First-principles data

## OH-terminated α-cristobalite SiO₂(101) with 4.9 single Si-OH groups per nm², band of the Si-O stretch of OH bonded to Hf and Si (one mode per cell) at the reacting site after the step O-SiMe3* + HfCl4 → O-HfCl3* + SiMe3Cl (earlier: SiMe3(NMe2) binds at O-H and loses NMe2 as HNMe2), 1.6 nm² supercell
rev-vdW-DF2 results
remark: the product may have lower forms
mean length of the bonds involved in the stretch: 1.688 Å

## amorphous In-Ga oxide (In:Ga = 1:2), O atom (bonded to 3 In and 1 Ga at 1.93 to 2.35 Å), defect-free, quenched sample 3
r2SCAN with semicore states results
remark: such values missed their lab check; a learned potential made the glass; the sign means little, as η is near 1
C_Q (e²qQ/h) of ¹⁷O: 1.29 MHz

## (11-20) 4H-SiC with a nitrided SiO₂ dielectric, interstitial H (charge -1; 2.4 Å into the amorphous SiO2 from the interface; nearest its centre are H at 0.0 Å, Si at 1.4 Å and Si at 2.2 Å) in a stack
PBEsol on HSE06 geometries results
remark: atoms' shifts narrowly missed their lab check; one small model of the interface
defect-induced O 1s core-level binding-energy shift without final-state effects, for an individual atom 2.5 Å from the defect centre: -0.38 eV
defect-induced O 1s core-level binding-energy shift without final-state effects, for an individual atom 3.3 Å from the defect centre: -0.12 eV
defect-induced Si 2p core-level binding-energy shift without final-state effects, for an individual atom 3.4 Å from the defect centre: -0.14 eV
initial-state Si 2p core-level shift (CLS) in binding energy due to the defect for a single atom at 3.5 Å from its centre (lower in value of 2 inequivalent sites there): -0.52 eV
initial-state Si 2p core-level shift (CLS) in binding energy due to the defect for a single atom at 3.5 Å from its centre (higher in value of 2 inequivalent sites there): -0.22 eV
defect-induced N 1s core-level binding-energy shift without final-state effects, for an individual atom 3.5 Å from the defect centre: -0.42 eV

## SiH₂CH₃ on the Si-terminated IrSi(011) surface (axes b < a < c) with a precoverage of 8.9 Cl per nm², 1.57 nm² surface supercell
r2SCAN+rVV10//rev-vdW-DF2 results
remark: the same calculation in rev-vdW-DF2 missed its lab check on clean surfaces
formation energy w.r.t. CH₄(g) + SiH₄(g) + H₂(g): -1.13 eV
ΔΔE_ads vs. clean surface (positive = weaker binding): 0.46 eV

## Ta on W's site in free-standing monolayer WS2 (2H) under 2% biaxial compression
r2SCAN+rVV10 results
remark: depends on the cell's size; such values missed their lab check
(-/0) CTL above the VBM: 0.51 eV
(-/0) CTL below the CBM: 1.59 eV
ε(0/-1) vs. vacuum: -5.35 eV

## Ir at the [1-10] Σ19 (116) symmetric tilt grain boundary in bcc Mo, A = 0.61 nm² per solute
DFT (r2SCAN) results
remark: not checked against measurements
surface binding energy of the solute relative to a substitutional site in bulk Mo, negative for binding, at the most stable site on either fracture surface: -1.30 eV

## Si dangling bond back-bonded to three Si atoms near the HfO₂/Si(001) interface, 0.7 Å into the Si from interface 2, the lower (001) face of Si against HfO2, total charge 0, reaction: Si-Cl + H2O → Si-OH + HCl
HISS results
remark: one path at one site in one model; an end point may not be fully relaxed; not checked against measurements
E_rel of the initial state (ref. charge-neutral passivated site alone and free H₂O): 0.53 eV
transition-state energy E_TS referenced to the isolated neutral passivated dangling bond and H₂O(g): 1.54 eV

## gaseous Ru(OH), name: hydroxoruthenium
G0W0@ωB97X-D3(BJ)//ωB97X-D3(BJ) results
remark: not checked against measurements
vertical ionization energy from occupied level 7 (counted from the HOMO, degenerate levels as one): 10.3 eV
vertical ionization energy from occupied level 8 (counted from the HOMO, degenerate levels as one): 10.9 eV
vertical ionization energy from occupied level 9 (counted from the HOMO, degenerate levels as one): 11.6 eV
vertical ionization energy from occupied level 10 (counted from the HOMO, degenerate levels as one): 11.8 eV
vertical ionization energy from occupied level 11 (counted from the HOMO, degenerate levels as one): 15.0 eV
vertical ionization energy from occupied level 12 (counted from the HOMO, degenerate levels as one): 28.6 eV